{"compound": "AuCl", "space_group": "P21/m", "method": "r2SCAN+D4", "density [g/cm³]": 7.72, "energy above competing phases [meV/atom]": 32, "measured": "AuCl (I41/amd): density = 7.57 g/cm³"}
{"compound": "Sr3Pt3Bi4", "space_group": "I-43d", "method": "DFT (r2SCAN)", "density [g/cm³]": 10.05, "energy above competing phases [meV/atom]": 71, "cohesive energy [eV/atom]": 3.88, "states at Fermi level [per eV per atom]": 0.70}
{"compound": "BiMnSe2Br", "space_group": "R3m", "method": "r2SCAN+rVV10", "density [g/cm³]": 6.25, "energy above competing phases [meV/atom]": 24, "cohesive energy [eV/atom]": 3.33}
{"compound": "Li3MgOsO5", "space_group": "C2/c", "method": "DFT (r2SCAN)", "density [g/cm³]": 5.82, "cohesive energy [eV/atom]": 4.89}
{"compound": "Ta4WSiB2", "space_group": "I4/mcm", "method": "DFT-PBE", "density [g/cm³]": 14.38, "energy above competing phases [meV/atom]": -48, "cohesive energy [eV/atom]": 7.94, "states at Fermi level [per eV per atom]": 0.22}
{"compound": "FeTaV2O8", "space_group": "Cmmm", "method": "r2SCAN+U", "density [g/cm³]": 6.16, "energy above competing phases [meV/atom]": 21}
{"compound": "Ni2SiO4 spinel", "method": "DFT (r2SCAN)", "density [g/cm³]": 5.35, "energy above competing phases [meV/atom]": 4, "cohesive energy [eV/atom]": 5.58, "measured": "density = 5.351 g/cm³ (spinel, single crystal, 298 K)"}
{"compound": "NbTeI3", "space_group": "P2/c", "method": "r2SCAN+rVV10", "density [g/cm³]": 5.59, "cohesive energy [eV/atom]": 3.28}
{"compound": "Ca2Co2GaSi3", "space_group": "Amm2", "method": "DFT (r2SCAN)", "density [g/cm³]": 4.34, "cohesive energy [eV/atom]": 4.31, "states at Fermi level [per eV per atom]": 0.38}
{"compound": "CoB2", "space_group": "P6/mmm", "method": "DFT (r2SCAN)", "density [g/cm³]": 6.01, "energy above competing phases [meV/atom]": 275, "cohesive energy [eV/atom]": 5.62, "states at Fermi level [per eV per atom]": 0.38}
{"compound": "AgMn2O4", "space_group": "P2/m", "method": "r2SCAN+U", "density [g/cm³]": 5.00, "energy above competing phases [meV/atom]": 27}
{"compound": "SrEu(CO3)2", "space_group": "Pmm2", "method": "DFT (r2SCAN)", "density [g/cm³]": 5.16, "energy above competing phases [meV/atom]": 90, "cohesive energy [eV/atom]": 5.96}
{"compound": "MgTiCu2", "space_group": "P4/nmm", "method": "DFT (r2SCAN)", "density [g/cm³]": 5.62, "energy above competing phases [meV/atom]": 49, "cohesive energy [eV/atom]": 3.62, "states at Fermi level [per eV per atom]": 0.37}
{"compound": "BaCd2Sn2", "space_group": "I4/mmm", "method": "DFT (r2SCAN)", "density [g/cm³]": 6.77, "cohesive energy [eV/atom]": 2.57, "states at Fermi level [per eV per atom]": 0.301}
{"compound": "TlI3", "space_group": "Pnma", "method": "r2SCAN+rVV10", "density [g/cm³]": 6.16, "cohesive energy [eV/atom]": 2.06}
{"compound": "Mg2NbN3", "space_group": "C2/m", "method": "DFT (r2SCAN)", "density [g/cm³]": 4.88, "energy above competing phases [meV/atom]": 18, "cohesive energy [eV/atom]": 5.26}